Computed values

Ni₆Zn₂C (nickel zinc carbide) in Fm-3m, (111) surface, 16.6 Å thick by PBEsol+DMFT → largest long-lived d-shell local moment in the paramagnetic state 0.084 μ_B, largest instantaneous d-electron local moment 1.007 μ_B, quasiparticle mass enhancement factor m*/mb 1.335